{"formula": "isolated slab with 8 metal-atom layers built from bulk P42/nmc Hf0.5Zr0.5O2 in the (112) orientation", "case": "indices based on a 3.6 × 3.6 × 5.2 Å unit cell, alternating Hf/Zr layers, 2 substitution(s) of 2 F for one O per 37 Å² on each side", "xc": "r2SCAN+rVV10", "remark": "not checked against measurements", "average net cation charge from Bader analysis in cation layer 1 from the surface, mean of both surfaces [e]": 2.72, "average net cation charge from Bader analysis in cation layer 2 from the surface, mean of both surfaces [e]": 2.69, "average net cation charge from Bader analysis in cation layer 3 from the surface, mean of both surfaces [e]": 2.67, "average net cation charge from Bader analysis in cation layer 4 from the surface, mean of both surfaces [e]": 2.67}
{"formula": "freestanding (110)-oriented monoclinic ZrO2 (P21/c) thin film with a thickness of 5 cation layers", "case": "pristine surface", "xc": "r2SCAN+rVV10", "remark": "not checked against measurements", "average net cation charge from Bader analysis in cation layer 1, counted from the termination with the higher vacuum level [e]": 2.58, "average net cation charge from Bader analysis in cation layer 2, counted from the termination with the higher vacuum level [e]": 2.66, "average net cation charge from Bader analysis in cation layer 3, counted from the termination with the higher vacuum level [e]": 2.67, "average net cation charge from Bader analysis in cation layer 4, counted from the termination with the higher vacuum level [e]": 2.65, "average net cation charge from Bader analysis in cation layer 5, counted from the termination with the higher vacuum level [e]": 2.60}
{"formula": "isolated slab with 6 metal-atom layers built from bulk P42/nmc HfO2 in the (110) orientation", "case": "planes indexed in a 3.6 × 3.6 × 5.2 Å lattice, strained by +1.5% along both in-plane axes, bare surfaces, constrained to retain its symmetry", "xc": "r2SCAN+rVV10", "remark": "not checked against measurements; keeps its phase only while its symmetry is held", "average net cation charge from Bader analysis in cation layer 1 from the surface, mean of both surfaces [e]": 2.60, "average net cation charge from Bader analysis in cation layer 2 from the surface, mean of both surfaces [e]": 2.67, "average net cation charge from Bader analysis in cation layer 3 from the surface, mean of both surfaces [e]": 2.66}